rev-vdW-DF2 predicts that the (331) surface of PtAl2 (Fm-3m) (outer planes as cut: Pt/Al/Al/Pt at depths of 0.0/0.3/1.0/1.4 Å) (remark: not checked against measurements) has a surface energy σ (at mid-range chemical potentials) of 1.83 J m⁻², a surface energy σ (Al-poor limit) of 1.76 J m⁻² and a surface energy σ (Al-rich limit) of 1.91 J m⁻².

r²SCAN+rVV10 predicts that an M-phase (P21/c) Hf₀.₅Zr₀.₅O₂ (-101) film with 8 layers of metal ions and vacuum on both sides (Hf/Zr alternating plane by plane, after adsorption of 1 HF per side per 35 Å² cell) (remark: not checked against measurements) has a surface energy σ (mean of both faces, relative to the crystal and free HF at 0 K) of 0.60 J m⁻², an energy with respect to the bulk monoclinic (P21/c) phase and isolated HF at 0 K of 164.6 meV per cation and a ΔE per adsorbed HF with respect to the clean film (negative when adsorption is favored) of -2.458 eV.

RPBE on rescaled PBEsol geometries gives the Al (112) surface (Fm-3m, #225) (miscut from (111), without reconstruction) (remark: not checked against measurements) a surface energy σ of 0.88 J m⁻². Experiment gives Al (Fm-3m) a mean surface energy of 0.98 J/m².

PBEsol on r²SCAN+rVV10 geometries gives an isolated slab with 4 metal-atom layers built from bulk P42/nmc ZrO₂ in the (110) orientation (clean slab with symmetry constraints, indexed to a 3.6 × 3.6 × 5.2 Å bulk cell) (remark: not checked against measurements; keeps its phase only while its symmetry is held) a surface energy σ (mean of both faces) of 2.03 J m⁻², an E_rel (reference: bulk monoclinic P21/c) of 917.0 meV per cation and a vacuum-level difference ΔE_vac between the two sides (absolute value) of 0.00 eV.

LDA on r²SCAN+rVV10 geometries gives an M-phase (P21/c) HfO₂ (111) film with 3 layers of metal ions and vacuum on both sides (H₂O coverage of 4 per 49 Å² on each side) (remark: the same calculation in r2SCAN+rVV10 missed its lab check) a surface energy σ (mean of both faces, relative to the crystal and free H2O at 0 K) of -0.54 J m⁻² and a ΔE per adsorbed H₂O with respect to the clean film (negative when adsorption is favored) of -1.640 eV.

r²SCAN+rVV10 on rescaled PBEsol geometries predicts that the Ir (335) surface (Fm-3m, #225) (miscut from (111), without reconstruction) (remark: not checked against measurements) has a surface energy σ of 3.27 J m⁻².

LDA on rescaled PBEsol geometries gives the (3 2 -1) face of RuAl (Pm-3m, #221) (miscut from (110), without reconstruction) (remark: not checked against measurements) a surface energy σ of 2.89 J m⁻².

r²SCAN+rVV10//rev-vdW-DF2 gives the PtSi (100) surface (Pnma, #62) (outer planes as cut: Si/Si/Pt/Pt at depths of 0.0/0.8/1.8/1.9 Å, axes: 5.7 × 3.6 × 6.0 Å) (remark: not checked against measurements) a surface energy σ (at mid-range chemical potentials) of 2.02 J m⁻².

r²SCAN on r²SCAN+rVV10 geometries gives a free-standing β-Ga₂O₃ (010) slab (C2/m phase) with 10 cation layers (indices for (a, b, c) = (12.2, 3.0, 5.8) Å, 2 H₂O(ads) per 69 Å² on each side) (remark: the same calculation in r2SCAN+rVV10 missed its lab check) a surface energy σ (mean of both faces, relative to the crystal and free H2O at 0 K) of 0.73 J m⁻² and a ΔE per adsorbed H₂O with respect to the clean film (negative when adsorption is favored) of -1.714 eV.

one-shot HSE06 on r²SCAN+rVV10 orbitals and geometries gives a free-standing (10-10) film of 3 cation layers cut from hexagonal (P-3m1) La2O3 (indexed on a 3.9 × 3.9 × 6.1 Å cell, bare) (remark: not checked against measurements) a surface energy σ (mean of both faces) of 1.35 J m⁻² and an energy relative to the bulk hexagonal (P-3m1) phase of 669.4 meV per cation.

one-shot HSE06 on r²SCAN+rVV10 orbitals and geometries predicts that a free-standing (100) film of 2 cation layers cut from rutile (P42/mnm) SnO2 (bare) (remark: not checked against measurements) has a surface energy σ (mean of both faces) of 1.33 J m⁻² and an energy with the rutile-structured bulk (P42/mnm) taken as zero of 1262.9 meV per cation.

r²SCAN+rVV10//rev-vdW-DF2 gives the Ti₅Si₃ (10-10) surface (P6₃/mcm, #193) (outer planes as cut: Ti2/Ti2/Ti2Si2/Ti2 at depths of 0.0/0.5/2.2/3.8 Å) (remark: not checked against measurements) a surface energy σ (at mid-range chemical potentials) of 3.32 J m⁻².